formula	space group	system	method	result
BaFe2N2O8	P1	-	DFT-r2SCAN	maximum local spin moment 3.620 μB
AuGaNI	R3m	-	rev-vdW-DF2	volume per atom 21.2 A^3/atom
HfMoCN	P3m1	ε$_{biax}$ = -1% in the (0001) plane	LAK	calculated band gap 0.00 eV
TeMoO$_6$	-	two-dimensional crystal, same cell size and shape as WMoO$_6$	DFT-PBEsol	frequency of the lowest Γ-point optical mode (negative values denote imaginary frequencies) 74.56 cm^-1
Sn$_3$Pb$_3$Si$_2$	P3m1	uniaxially strained by +1% along [1$\bar{1}$00]	DFT-PBE	unit cell dimension a 4.621 Å; length of lattice vector c 15.19 Å; density 6.153 g/cm³; mean NN distance 2.766 Å; shortest Si–X distance (X in the first shell) 2.657 Å; maximum distance from Si to its first-shell neighbors 2.798 Å
MgAg$_2$GeTe$_4$	I$\bar{4}$	-	PET-MAD-S 1.6 (machine-learned potential)	ΔE$_f$ -0.34 eV atom⁻¹
Mg2TiSiO6	R3	-3% uniaxial strain along [1-100], other dimensions held	PET-MAD-S 1.6 (machine-learned potential)	E$_{strain}$ 10.85 meV atom⁻¹; axial stress under uniaxial loading (tensile positive) -12.57 GPa
C14 ScFe$_2$	-	-	DFT-PBEsol	electronic DOS in a window of about ±0.4 eV centered on the Fermi energy 0.950 states/eV per atom; spin polarisation of the electronic states near the Fermi level 2.74 %; maximum local spin moment 1.483 μB
La3Ni4Si4	Immm	-	DFT-PBE	maximum local spin moment 0.000 μB
kesterite-type MgCu$_2$SnS$_4$	-	-	PET-OMAD-S (machine-learned potential)	ΔE$_f$ -0.63 eV atom⁻¹
γ-TiCu	P4/nmm	-	PW91	electronic DOS in a window of about ±0.2 eV centered on the Fermi energy 0.598 states/eV per atom; average band velocity magnitude at E$_F$ 3.831 10⁵ m/s
ZrSSe	-	two-dimensional crystal	DFT (LDA)	electron affinity χ 5.50 eV